DFT results

Q: What does HSE give for the phosphorus-phosphorus pair (P_Si–P_Si) in alpha-quartz SiO₂ [P3₂21, trigonal] (M_tot = 1 μ_B at q = -1, M_tot = 0 μ_B at q = -2, metastable state at q = -2) (remark: one charge is never the lowest (negative U); it has rearranged away from the named sites)?
A: The double acceptor level (-1/-2) above Ev is 6.47 eV and the double acceptor level (-1/-2) below Ec is 1.35 eV.

Q: What does HSE give for the aluminum-tellurium pair (Al_Si–Te_Si) in Si (total spin moment of 0 μB in the +1 charge state and 1 μB in the 0 charge state) (remark: depends on the cell's size)?
A: The donor level (+1/0) above Ev is 1.07 eV and the donor ionization energy (+1/0) is 0.07 eV.

Q: What does DD-RSH-CAM give for interstitial C in Al4Sb3As [P-43m] (an ordered alloy) (remark: a lower state may be missing; spin-orbit coupling matters here, and is left out; a charge may not be stable; the guest may have taken a host atom's site; this method missed its lab check)?
A: The double donor level (+2/+1) above Ev is 0.03 eV and the double donor level (+2/+1) below Ec is 1.44 eV.

Q: What does HSE give for the beryllium-vacancy pair (Be_C–V_C) in diamond (C) (total spin moment of 1 μB in the +1 charge state and 0 μB in the 0 charge state)?
A: The donor level (+1/0) above Ev is 0.05 eV and the donor ionization energy (+1/0) is 5.24 eV.

Q: What does r2SCAN+rVV10 on r2SCAN geometries give for a single Y impurity in hydrogenated a-SiC with 42% H (ensemble mean over amorphous models, lowest-energy site in each) (remark: not checked against measurements; the glass is a bond-switching model; charge or spin leaves the guest in some cells)?
A: The donor level (+1/0) above Ev is 1.75 eV.

Task: estimate the r²SCAN result for the nitrogen-vacancy pair (N_O–V_O) in hafnon (HfSiO₄) (energetically preferred configuration in each charge state) (remark: its two charges lie on unlike sites or axes; not checked against measurements).
Answer: transition level (+1/-1) above Ev 2.88 eV, ∂(ε(+1/-1) − E_VBM)/∂P -9 meV/GPa and pressure coefficient of the energy separation from the (+1/-1) level up to the CBM 34 meV/GPa

Q: What does HSE give for W on Hf's site next to interstitial H in monoclinic HfO2 [P21/c] (net spin 2 μB at charge -1 and 1 μB at charge -2, in a metastable form at charge -2)?
A: The double acceptor level (-1/-2) above Ev is 5.58 eV and the double acceptor level (-1/-2) below Ec is 0.14 eV.

Task: estimate the HSE result for the fluorine-hydrogen pair (F_O–Hᵢ) in alpha-Al₂O₃ [R-3c, rhombohedral] (M_tot = 1 μ_B at q = +3, M_tot = 0 μ_B at q = +2, metastable state at q = +3) (remark: the pair isn't bound at some charges).
Answer: triple donor level (+3/+2) above Ev 0.12 eV and triple donor level (+3/+2) below Ec 7.99 eV

Q: What does HSE give for Br on As's site in Al8SbAs7 [F-43m] (an ordered alloy, on the 24g site with 4 Al neighbours at a mean 2.47 Å)?
A: The transition level (+2/0) above Ev is 1.13 eV and the transition level (+2/0) below Ec is 0.53 eV.

Q: What does r2SCAN+rVV10 on r2SCAN geometries give for an interstitial Rh atom in a-SiOₓ (x = 1.5) (ensemble mean over amorphous models, lowest-energy site in each) (remark: not checked against measurements; the glass is a bond-switching model)?
A: The donor level (+1/0) above Ev is 1.19 eV and the acceptor ionization energy (0/-1) is 1.64 eV.

Q: What does HSE give for lead substituting for magnesium (Pb_Mg) in orthorhombic ZnMgO₂ [Pmc2₁, orthorhombic] (chemically ordered alloy) (remark: spin-orbit coupling matters here, and is left out; the host's gap may be too narrow)?
A: The double donor level (+2/+1) above Ev is 1.52 eV, the double donor level (+2/+1) below Ec is 2.35 eV, the donor level (+1/0) above Ev is 2.00 eV and the donor ionization energy (+1/0) is 1.86 eV.

Task: estimate the r2SCAN with HSE06 band edges result for cerium substituting for strontium (Ce_Sr) in cubic TiSrO₃ (remark: less sure for a partly filled d or f shell; the host's gap is unsure; not checked against measurements).
Answer: double donor level (+2/+1) above Ev 1.93 eV and double donor level (+2/+1) below Ec 1.40 eV